* Y4AuAl3 (P4/mmm): DFT-r2SCAN electronic density of states at the Fermi level N(EF) 0.52 per eV per atom
* rhombohedral Ba2Pt6AlP (R-3m, rhombohedral): DFT-r2SCAN electronic density of states at the Fermi level N(EF) 0.31 per eV per atom
* Ba2AgIn3Ge4 (P-4m2): DFT-r2SCAN electronic density of states at the Fermi level N(EF) 0.34 per eV per atom
* tetragonal Rh4PdPt5 (P4/mmm, tetragonal): DFT-r2SCAN electronic density of states at the Fermi level N(EF) 1.28 per eV per atom
* orthorhombic Sc6SbS4 (Cmcm, orthorhombic): DFT-r2SCAN electronic density of states at the Fermi level N(EF) 0.65 per eV per atom
* Ta2MnFeIr2Zn2 (P-4m2): DFT-r2SCAN electronic density of states at the Fermi level N(EF) 0.53 per eV per atom
* orthorhombic CaNi5Sn (Pnma, orthorhombic): DFT-r2SCAN electronic density of states at the Fermi level N(EF) 0.83 per eV per atom
* tetragonal Eu2Cu6P5 (I4/mmm, tetragonal): DFT-r2SCAN electronic density of states at the Fermi level N(EF) 0.23 per eV per atom
* tetragonal HfPd5Cu2 (I4/mmm, tetragonal): DFT-r2SCAN electronic density of states at the Fermi level N(EF) 0.17 per eV per atom
* cubic PuPt4Au (F-43m, cubic): DFT-r2SCAN electronic density of states at the Fermi level N(EF) 0.78 per eV per atom
* orthorhombic Ti6Rh5Au (Immm, orthorhombic): DFT-r2SCAN electronic density of states at the Fermi level N(EF) 0.91 per eV per atom
* Hf3Ti3CoAs2 (P-62m): DFT-r2SCAN electronic density of states at the Fermi level N(EF) 0.76 per eV per atom
* hexagonal Zr6BAs2 (P-62m, hexagonal): DFT-r2SCAN electronic density of states at the Fermi level N(EF) 0.24 per eV per atom
* orthorhombic Ti5NbCo6 (Immm, orthorhombic): DFT-r2SCAN electronic density of states at the Fermi level N(EF) 0.68 per eV per atom
* tetragonal TiTa2Rh (P4mm, tetragonal): DFT-r2SCAN electronic density of states at the Fermi level N(EF) 0.56 per eV per atom
* rhombohedral Na5Ce3Se8 (R-3m, rhombohedral): r2SCAN+rVV10 electronic density of states at the Fermi level N(EF) 0.92 per eV per atom
* LaSbTe (Pnma): r2SCAN+rVV10 electronic density of states at the Fermi level N(EF) 0.055 per eV per atom
* cubic AgZr2Se4 (Fd-3m, cubic): r2SCAN+rVV10 electronic density of states at the Fermi level N(EF) 0.56 per eV per atom
* tetragonal Sc2MgZr (P4mm, tetragonal): DFT-r2SCAN electronic density of states at the Fermi level N(EF) 0.53 per eV per atom
* cubic Pt3Cd (Pm-3m, cubic): DFT-r2SCAN electronic density of states at the Fermi level N(EF) 0.99 per eV per atom
* ZrTi2Ni6 (P-1): DFT-r2SCAN electronic density of states at the Fermi level N(EF) 0.61 per eV per atom
* La2Au4ZnGa3 (P-4m2): DFT-r2SCAN electronic density of states at the Fermi level N(EF) 0.53 per eV per atom
* tetragonal SrYPt2 (P4/mmm, tetragonal): DFT-r2SCAN electronic density of states at the Fermi level N(EF) 0.45 per eV per atom
* tetragonal La8Ti (I4/mmm, tetragonal): DFT-r2SCAN electronic density of states at the Fermi level N(EF) 1.26 per eV per atom